carbon substituted for silicon near the interface of SiO2 with the (11-20) face of 4H-SiC, a-SiO2 side, 4.8 Å from interface 2, site with 4 O nearest neighbors by HISS (remark: one site in one model; shallow levels aren't counted) => charge state of lowest formation energy for EF from Ev to Ec of 4H-SiC 0.00 e